When CdHgZnSe3 (space group Cm) is calculated with PET-OMat-S (machine-learned potential), the E_form is -0.50 eV per atom. We ran PBEsol on the (110) MoPt2Cu surface (space group P4/mmm) (film 5.8 angstroms in thickness) and found that its electronic density of states near the Fermi level (within about 0.2 eV) is 0.707 states/eV per atom. We ran HSE06 on the (010) surface of CaLaNiCu (space group Amm2) (5.9 Å film) (remark: doubtful: it includes the strain energy of another functional's geometry) and found that its surface energy per unit area is 0.92 J/m2. We ran PBEsol on a neutral vacancy on the Cr sublattice (V(Cr)) in TaCrAlC (space group P-6m2) (32 atoms per supercell) and found that its average outward relaxation of the first-neighbor shell around the defect is -0.012 Å and its largest displacement magnitude among host-lattice atoms is 0.074 Å. When MgZrSc5Sn (space group Amm2) is calculated with r2SCAN, the E_form is -0.22 eV per atom. When the (100) TiNb3C2N2 surface (space group I4/mmm) (film 10.9 angstroms in thickness) is calculated with r2SCAN, the surface energy per unit area is 1.46 J/m2. We ran r²SCAN+rVV10 on the (110) surface of CrRh8 (space group I4/mmm) (11.3 Å film) and found that its work function is 4.96 eV. When YSc6InSiN7 (space group P-1) (middle dopant–dopant configuration) is calculated with PET-OMat-S (machine-learned potential), the energy change ΔE on forming the pair from isolated defects is -0.607 eV. We ran PET-MAD-S 1.6 (machine-learned potential) on Y5ScN6 (space group C2/m) and found that its E_form is -2.01 eV per atom. When a neutral vacancy on the Ir sublattice (V(Ir)) (site 1 of 3) in Sr2Ir4AlGe3 (space group P-4m2) (30 atoms per supercell, pure elements as reference) is calculated with HSE06 (remark: doubtful: it includes the strain energy of another functional's geometry), the ΔEf is 2.04 eV. When Cs substituting for Ba in BaCuSi (space group P213) (1 in 8) is calculated with SOGGA11 (remark: doubtful: it includes the strain energy of another functional's geometry), the ΔE_sub is 2.58 eV. When ordered Zr1.5Ti0.5NbSb (space group I4mm) is calculated with r2SCAN, the calculated density is 7.633 g/cc, the ⟨dNN⟩ is 2.980 Å, the unit-cell edge length a is 5.130 Å, the length of lattice vector c is 12.41 Å, the mean bond length at the Ti site for 10-fold coordination is 3.003 Å and the mean bond length at the Zr site for 10-fold coordination is 3.025 Å. We ran r²SCAN+SOC on a Li-on-Zn substitution (Li(Zn)) in La3Zn2Ga (space group P4/mmm) (1/8 substitution) (remark: doubtful) and found that its ΔE_sub is 0.61 eV. We ran HSE06 on the (100) surface of V4Pd (space group Fmmm) (7.7 Å film) and found that its computed band gap is 0.00 eV. We ran r2SCAN on a Hf-on-Zr substitution (Hf(Zr)) (14-fold site) in Zr6Ru5Pd (space group C2/m) (1/12 substitution) and found that its electronic density of states near the Fermi level (within about 0.4 eV) is 0.530 states/eV per atom. When a neutral Pd vacancy (site 3 of 5) in Pd12AuSn3 (space group P4/mmm) (32-atom cell, from the pure elements) is calculated with PBEsol, the ΔEf is 1.14 eV. We ran HISS on the (110) PaCl4 surface (space group I41/amd) (film 11.7 angstroms in thickness) and found that its net magnetic moment μ is 0.20 μB/atom. When the (001) MnSbSe2Br surface (space group Pnma) (film 12.7 angstroms in thickness) is calculated with PBEsol+DMFT (remark: not the ground state), the largest screened d-shell local moment in the paramagnetic phase is 4.839 μB and the maximum equal-time d-shell moment is 4.856 μB. When a Cu-on-Ag substitution (Cu(Ag)) in Ag2HgGeSe3Te (space group Cm) (1/8 substitution) is calculated with r²SCAN+SOC (remark: doubtful: it includes the strain energy of another functional's geometry), the ΔE_sub is -0.11 eV. We ran PBEsol on a Gd-on-In substitution (Gd(In)) in hexagonal InGaO3 (1/6 substitution) and found that its computed largest spacing between adjacent energy levels near the Fermi level is 1.544 eV and its computed E_LUMO − E_HOMO is 1.544 eV. In the lab, undoped InGaO3 (β-Ga2O3 type, C2/m) shows a band gap of 3.3 eV (approximate). When the (001) surface of PtNi2B (space group Cmcm) (10.5 Å film) is calculated with r2SCAN, the electronic density of states near the Fermi level (within about 0.2 eV) is 0.574 states/eV per atom. When the (110) Ba3Ga4Si2 surface (space group C2/m) (film 16.2 angstroms in thickness) is calculated with HSE06, the computed band gap is 0.00 eV. When the (10-11) surface of AgIn12Bi6 (space group R-3) (16.2 Å film) is calculated with r2SCAN, the electronic density of states near the Fermi level (within about 0.2 eV) is 0.434 states/eV per atom. We ran rVV10 on a neutral vacancy on the F sublattice (V(F)) (site 3 of 3) in PdF5 (space group C2/c) (36-atom simulation cell, Pd-rich chemical potentials) and found that its ΔEf is 0.04 eV.